{"compound": "shorted capacitor of tetragonal (P4mm) BaTiO3 (001) on SrO-ended SrRuO3(001) and under Au(001)", "system": "17 cation planes thick, ending in TiO2, cubic perovskite SrRuO3 and fcc Au strained to fit the film, abrupt single-domain model, polarized away from the top interface, at the interface that the polarization points away from", "method": "r2SCAN+rVV10", "remark": "not checked against measurements", "O(film)–Au(electrode) contacts per unit interface area [per nm²]": 12.7, "closest O(film)···Au(electrode) contact [Å]": 2.40, "mean interfacial bond length between film O and electrode Au [Å]": 2.40, "Ti(film)–Au(electrode) contacts per unit interface area [per nm²]": 25.4, "closest Ti(film)···Au(electrode) contact [Å]": 3.21, "mean interfacial bond length between film Ti and electrode Au [Å]": 3.21}